Calculated properties

With r2SCAN+rVV10, we obtain for Mo adsorbed on a freestanding phosphorene monolayer (remark: the same atoms are lower as another defect; not checked against measurements) a binding energy of the free neutral atom to the sheet (positive if bound) of 3.12 eV.
Calculations on interstitial titanium within the layer of free-standing single-layer 1T-HfS₂ with rev-vdW-DF2 (remark: depends on the cell's size; a carrier spreads over the cell; the same atoms are lower as another defect; not checked against measurements) yield a binding energy of the free neutral atom to the sheet (positive if bound) of 3.93 eV.